Computed values

compound; case; method; average Si adatom–substrate bond length [Å]; average bond length between Si in the topmost layer and the host atoms [Å]
clean GaSb(110) surface; reaction Si (adatom) + Ga (top layer) → Si (top layer) + Ga (adatom) (incorporation of an adatom), 1.58 nm² cell; r2SCAN+rVV10; 2.56; 2.62